Calculated properties

| compound | case | functional | remark | result |
|---|---|---|---|---|
| the reaction MoBr2* + H* → MoBr* + HBr* on Mo(111) | - | r2SCAN+rVV10//rev-vdW-DF2 | this method puts whole depositions too far uphill | reaction energy for separately adsorbed reactants and products 2.60 eV |
| dissociation of adsorbed CH2CHCHCH into adsorbed CH2CHCHC and H on Ru(10-11) | - | optB88-vdW//rev-vdW-DF2 | not checked against measurements | reaction energy for separately adsorbed reactants and products -0.57 eV |
| bare tungsten(110) | reaction Si(OH)(OtBu)3 → C12H27O4Si* + H* (by C-H scission; Si(OH)(OtBu)3 = tris(tert-butoxy)(hydroxy)silane), A = 1.13 nm² per cell | RPBE//r2SCAN+rVV10 | not checked against measurements | energy change of reaction from isolated reactants to adsorbed products 1.20 eV |
| step in which surface-bound Al(N(CH3)2)3 and ScI3 react to leave Al(N(CH3)2)3I and ScI2 bound to the (111) face of Al3Sc terminated by aluminum and scandium | - | optB88-vdW//rev-vdW-DF2 | this method puts whole depositions too far uphill | reaction energy for separately adsorbed reactants and products 0.92 eV |
| reaction H2* + F* → HF* + H* on Mo/Si-terminated tetragonal MoSi2(110) | - | optB88-vdW//rev-vdW-DF2 | not checked against measurements | reaction energy for separately adsorbed reactants and products 1.10 eV |
| reaction W(N(CH3)2)2* → W(N(CH3)2)* + N(CH3)2* on Si-terminated tetragonal WSi2(112) | - | rev-vdW-DF2 | this method puts whole depositions too far uphill | reaction energy for separately adsorbed reactants and products -0.02 eV |
| adsorbate-free rutile-type TiO2(110) | etch step HF(g) → F (on 1 Ti) + H (on 1 O) (HF splitting its H-F bond, starting over Ti and O), surface area of 1.15 nm² per cell | r2SCAN+rVV10 | not checked against measurements; sensitive to the slab's thickness | reaction energy ΔE_r from the isolated reactants to the product -1.71 eV |
| hydroxylated rutile SnO2(110), with 4.7 terminal OH and 4.7 bridging OH per nm² | reaction O-H* + SiMe3(NMe2) → O-SiMe3* + HNMe2 (SiMe3(NMe2) = (dimethylamino)trimethylsilane), 1.29 nm² cell | rev-vdW-DF2//r2SCAN+rVV10 | not checked against measurements; sensitive to the slab's thickness | energy change of reaction from isolated reactants to adsorbed products -0.72 eV; overall reaction energy, separated reactants to separated products -0.22 eV; overall reaction energy, separated reactants to separated products (annealed surface) -0.69 eV; desorption energy of the gaseous by-product 0.49 eV |
| surface step NH3* + Cl* → NH2* + HCl* on the (111) face of iridium | - | RPBE//rev-vdW-DF2 | not checked against measurements | reaction energy for separately adsorbed reactants and products 1.40 eV |
| the reaction TiF* → Ti* + F* on Si/Ti-terminated C54-TiSi2(131) (axes a < b < c) | - | rev-vdW-DF2 | this method puts whole depositions too far uphill | reaction energy for separately adsorbed reactants and products 0.51 eV |
| non-crystalline SiO2 carrying 4.1 Si-CH3 moieties per nm² | etch step (*O)3Si(CH3) + HF(g) → (*O)2SiF(CH3) + *OH (HF breaking the Si-O back bond), reaction site: Si, initial bonds to O: 1.61, 1.64 and 1.66 Å, to C: 1.84 Å, bond broken: 1.66 Å, cell area: 1.45 nm² | rev-vdW-DF2//r2SCAN+rVV10 | not checked against measurements; may include the release of crowding strain; one patch of a glass that a learned potential made; one site of one small amorphous model | energy of the product state with respect to the non-interacting reactants -1.62 eV |
| cleavage of chain-like *C6 into 2 *CCC on the Si-terminated (111) facet of NiSi2 | chain-C6: a chain of bare carbon atoms | rev-vdW-DF2 | not checked against measurements; the surface itself rearranges | reaction energy for separately adsorbed reactants and products 1.50 eV |
| reaction Ti(CH3CH(CH3)O)(NH)* → Ti(CH3CH(CH3)O)* + NH* on N/Ti-terminated TiN(100) | - | optB88-vdW//rev-vdW-DF2 | this method puts whole depositions too far uphill | reaction energy for separately adsorbed reactants and products 2.40 eV |